Task: estimate the DFT-r2SCAN result for marcasite-type FeP₂.
Answer: formation energy -0.43 eV per atom
Experimentally, it has a formation enthalpy of -46 kcal/mol (298 K).